Crystal, System, Functional, Remark, C_Q(¹⁷O) [MHz]
amorphous InGaZnO4 cooled from the melt at 270 K/ps, "O atom (bonded to 2 In and 1 Ga at 1.84 to 2.21 Å), pristine, quenched model 2", r²SCAN with semicore states, such values missed their lab check; a learned potential made the glass, 3.29